| Formula | Case | Functional | Remark | Lower-bound estimate of the decadic logarithm of the uptake-rate ratio of TiN(100) to SiO2 at 150 °C | Lower-bound estimate of the decadic logarithm of the uptake-rate ratio of TiN(100) to SiO2 at 250 °C | Lower-bound estimate of the decadic logarithm of the uptake-rate ratio of TiN(100) to SiO2 at 350 °C | Upper limit of lg(R_TiN(100)/R_SiO2) at T = 150 °C | Upper limit of lg(R_TiN(100)/R_SiO2) at T = 250 °C | Upper limit of lg(R_TiN(100)/R_SiO2) at T = 350 °C |
|---|---|---|---|---|---|---|---|---|---|
| bare TiN(100) vs. a-SiO2, σ(OH) = 4.1 nm⁻² | initial uptake of RuO4 after the inhibitor pyridine (100 Pa; a full layer wherever it stays), precursor at 10 Pa | transition-state theory on optB88-vdW//r2SCAN+rVV10 (no better than guessing on published processes) | r2SCAN+rVV10 missed its lab check on sticking probabilities; first steps on ideal surfaces, not a film's selectivity; one patch of a glass that a learned potential made; the limits are for a further step that takes 1 s or no time; the slab has a lower form; this approach missed its lab check on selectivity; uptake on TiN(100) may be too high | 10.1 | 9.0 | 8.2 | 22.2 | 21.1 | 20.3 |